Calculated properties

compound & symmetry & functional & remark & ΔHf [eV per atom] \\
\hline
MoPtS4 & P-6m2 & DFT-r2SCAN & doubtful: it includes the strain energy of another functional's geometry & -0.4 \\
trigonal Hg₆SSe₄Te & P3m1 & DFT-PBE & - & -0.2 \\
WMoS4 & R3m & LAK & doubtful: it includes the strain energy of another functional's geometry & -0.9 \\
orthorhombic AuIn₄ & Ccce & PBEsol+D3 & doubtful: it includes the strain energy of another functional's geometry & -0.1 \\
tetragonal Sn₂CS₂ & I4/mmm & MS2 & doubtful: it includes the strain energy of another functional's geometry & 0.5 \\
trigonal Zn₈S₅Se₃ & P3m1 & TPSS & doubtful: it includes the strain energy of another functional's geometry & -0.7 \\
HfWO5 & Pm & DFT-PBE & doubtful: it includes the strain energy of another functional's geometry & -2.7 \\
monoclinic Sn₂FeWO₆ & C2/m & PBE+U & - & -1.8 \\
tetragonal PbGe₅ & I4̄m2 & DFT-r2SCAN & - & 0.1 \\
monoclinic SiAl₅ & C2/m & DFT-PBEsol & - & 0.0 \\
tetragonal FeZnO₂ & P4mm & r2SCAN+rVV10 & doubtful: it relaxed to a cell whose proportions differ from the given one's by over 8% & -1.1 \\
WGeTi & C2/m & BLYP & doubtful: it includes the strain energy of another functional's geometry & -0.1 \\